Task: estimate the r2SCAN+rVV10 result for adsorbed Co(CO)3(NO) on clean Pnma NiSi(010), with b the shortest cell edge (adsorbed without dissociation, 0.89/nm²) (remark: partly dissociated, with a bond stretched by over 18%; the thin slab distorts; the surface is metastable, as it has a lower form; a bond of the surface opens).
Answer: d_min(Co_ads-Ni_surf) 2.63 Å, d_min(Co_ads-Si_surf) 2.44 Å, d_min(N_ads-Ni_surf) 2.02 Å, d_min(C_ads-Ni_surf) 2.00 Å, d_min(N_ads-Si_surf) 1.83 Å and d_min(O_ads-Si_surf) 1.71 Å